Simulation summary

GGA-PBE predicts that the (11-20) surface of InGaPAs [R3m] (10.3 Å film) has a mean distance to the nearest neighbour of 2.487 Å, a distance between the film's outermost nuclei of 9.284 Å and a shortest distance between two atoms of 2.372 Å.
GGA-PBEsol gives the (11-20) surface of IrCoSi4 [R-3m] (5.8 Å film) a mean distance to the nearest neighbour of 2.292 Å, a distance between the film's outermost nuclei of 3.823 Å and a shortest distance between two atoms of 2.235 Å.